First-principles data

Cu2O(100) with 5.6 bridging OH per nm² (a model of copper's native oxide), reaction O-H* + Ru(cymene)(chd) → O-Ru(chd)(cymene·H)* (Ru(cymene)(chd) = (1,3-cyclohexadiene)(p-cymene)ruthenium), 1.43 nm² cell
functional: r2SCAN+rVV10
d(H–C) of the new bond in the product: 1.10 Å
d(Ru–O) of the new bond in the product: 2.17 Å

SiOCH, modeled as methylated amorphous SiO₂ with 2.8 Si-CH₃ and 1.4 OH per nm², reaction O-H* + hexyne → O-(hexyne·H)* (hexyne = 3-hexyne), 1.45 nm² cell
functional: r2SCAN+rVV10
remark: one patch of a glass that a learned potential made; the slab may have a lower form
d(H–C) of the new bond in the product: 1.09 Å
d(C–O) of the new bond in the product: 1.39 Å